Relaxed structures from a DFT study of the gas-phase protolysis WOF4 + CH3CH(CH3)OH → WO(CH3CH(CH3)O)F3 + HF

They can include metastable forms and fragments. Learned potentials proposed many of the starting structures.

A free molecule (3 C, 3 F, 7 H, 2 O and 1 W atoms, singlet), relaxed in ωB97X-D3(BJ):
16
pbc="F F F"
W 2.054 -0.328 0.247
C -1.372 1.477 0.044
H -1.069 1.478 1.103
H -1.077 2.436 -0.407
H -2.467 1.386 -0.011
C -0.718 0.319 -0.693
H -0.999 0.34 -1.759
C -1.048 -1.045 -0.1
H -2.131 -1.232 -0.143
H -0.545 -1.852 -0.655
H -0.754 -1.09 0.964
O 0.709 0.526 -0.675
F 2.104 -1.653 -1.076
F 1.356 0.391 1.835
F 2.535 -1.739 1.374
O 3.422 0.587 -0.05

The reactants' complex (3 C, 4 F, 8 H, 2 O and 1 W atoms, singlet), relaxed in ωB97X-D3(BJ):
18
pbc="F F F"
W -0.634 -2.175 1.098
F 0.832 -2.174 2.244
F -1.869 -1.588 -0.177
F 0.52 -2.558 -0.315
F -1.529 -1.124 2.358
O -1.267 -3.687 1.43
C 1.641 1.281 -0.781
H 1.743 1.71 -1.79
H 1.737 2.103 -0.053
H 2.462 0.568 -0.619
C 0.296 0.589 -0.642
H 0.231 -0.25 -1.35
C -0.898 1.513 -0.818
H -1.84 0.961 -0.69
H -0.886 1.956 -1.825
H -0.863 2.34 -0.088
O 0.23 -0.06 0.661
H 0.094 0.596 1.357
